First-principles data

nickel silicide NiSi2 in Fm-3m, under biaxial strain of -0.75% in the (001) plane
functional: r2SCAN
DOS within ~0.2 eV of EF: 0.269 states/eV per atom
mean carrier speed at the Fermi energy: 6.699 10⁵ m/s
energy relative to the unstrained structure: 0.808 meV per atom
mean in-plane stress σ∥ (positive = tensile): -1.186 GPa

ordered PbGe0.5Sn0.5 in P3m1
functional: r2SCAN
DOS within ~0.2 eV of EF: 0.324 states/eV per atom

intermetallic AgInAu2Sn in P3m1
functional: LDA
DOS within ~0.2 eV of EF: 0.363 states/eV per atom

Au2In in Amm2, -1.5% biaxial strain in the (001) plane
functional: PBE
DOS within ~0.2 eV of EF: 0.264 states/eV per atom
mean in-plane stress σ∥ (positive = tensile): -1.459 GPa

mercury bismuth bromide Hg2BiBr in P3m1
functional: PBEsol
DOS within ~0.2 eV of EF: 0.410 states/eV per atom
mean carrier speed at the Fermi energy: 6.063 10⁵ m/s

I2N2NbSc in P-6m2
functional: rSCAN
remark: doubtful: the average over energy may be far from the value at the Fermi level itself, and can even change the other way
DOS within ~0.2 eV of EF: 0.695 states/eV per atom

ReSe2Te2W in P-6m2
functional: rev-vdW-DF2
DOS within ~0.2 eV of EF: 0.435 states/eV per atom

copper zinc arsenide CuZn4As3 in P-6m2
functional: PBE+D3(BJ)
DOS within ~0.2 eV of EF: 0.280 states/eV per atom